Calculated properties

| compound | symmetry | case | functional | resistivity at 300 K [μΩ cm] | lab value |
|---|---|---|---|---|---|
| TaTiMo2 | Cmmm | on the lattice of TaWMo2 | PBEsol | 17.8 | - |
| TiNbRu$_{6}$ | P4/mmm | - | PBEsol | 22.0 | - |
| Ti$_{6}$HfSiC$_{4}$ | P-6m2 | at the lattice parameters of Ti$_{6}$AlSiC$_{4}$ | PBEsol | 31.6 | - |
| MgPdAgIn | F-43m | - | PBEsol | 6.4 | - |
| HfTiSi | P-62m | - | PBEsol | 26.6 | - |
| CuAl$_{3}$ | C2/c | - | PBEsol | 5.4 | - |
| SrMgIrGa | R3m | - | r2SCAN | 30.7 | - |
| ZrTa$_{2}$W$_{3}$ | P2/m | - | PBEsol | 16.8 | - |
| TaGeSi | C2/c | - | r2SCAN | 31.0 | TaGeSi (P6222): resistivity 60 μΩ cm (298 K) |
| Hf3ZrCN3 | P4/mmm | - | PBEsol | 14.9 | - |
| La$_{2}$Ir | P-3m1 | - | r2SCAN | 32.0 | - |
| Heusler HfCu$_{2}$Al | Fm-3m | - | r2SCAN | 12.9 | - |
| WCu$_{4}$ | I4/m | - | r2SCAN | 35.8 | - |
| VNi$_{2}$Si$_{2}$ | P4/mbm | - | r2SCAN | 40.7 | - |
| ordered MoGe$_{0.5}$Si$_{1.5}$ | Amm2 | - | PBEsol | 17.2 | - |
| VPdS$_{2}$ | R-3m | - | r2SCAN | 31.8 | - |